First-principles data

Within LDA on r2SCAN+rVV10 geometries, the TiN/Zn₀.₆₇Mg₀.₃₃O/TiN stack in short circuit ((0001)-oriented wurtzite film, Ti-terminated (111) electrodes) (8 cation planes thick, ordered alloy with zigzag chains of the rarer cation, rock-salt TiN strained to fit the film, single domain) (remark: the same calculation in HSE06 missed its lab check; the electrode is strained by up to 6.1%; an interface reacted; carriers spilled into the film in r2SCAN+rVV10, so barriers and fields reflect a pinned band edge, not the interface) is found to have an electron SBH at the interface on the tail side of the polarization vector of -1.19 eV, a Φn (P pointing toward the interface) of 0.04 eV, a hole barrier Φh at the interface with negative bound polarization charge of 2.82 eV and a hole barrier height for polarization directed toward the interface of 1.59 eV.

B substituting for Si at the (101) twin boundary in MnP-type NiSi (1.98 solute atoms per nm²) was studied in r2SCAN + Landauer transport (remark: this method missed its lab check on pure metals' clean boundaries; a lower structure may exist; may not be converged), where its solute-induced increase in specific grain boundary resistance equals 0.3 fΩ m², its AR equals 1.98 fΩ m², its R̄ equals 55.3 % and its G/A (Landauer) equals 0.2795 ×10¹⁵ S/m².

Within LAK, HfAs2 [Pnma] (r2SCAN structure, axes b < a < c) is found to have a ballistic conductance per unit area across the (111) plane of 0.0779 ×10¹⁵ S/m².

Within HSE06 on r2SCAN+rVV10 geometries, a 5-layer stack of MoS2 in AbA CaC BcB CbC BaB stacking (sites lettered from the bottom, anions in capitals) (remark: not checked against measurements) is found to have a conduction band minimum at K relative to the top vacuum level of -4.269 eV, a contribution of layer 1 from the bottom to the conduction band minimum of 0.00 %, a contribution of layer 2 from the bottom to the conduction band minimum of 0.00 %, a contribution of layer 3 from the bottom to the conduction band minimum of 50 %, a contribution of layer 4 from the bottom to the conduction band minimum of 50 % and a contribution of layer 5 from the bottom to the conduction band minimum of 0.00 %.